First-principles data

formula  symmetry  theory  remark  formation enthalpy [eV atom⁻¹]
CuGaHg₂Te₄  I-42m  PBEsol+D3(BJ)  doubtful: it includes the strain energy of another functional's geometry  -0.10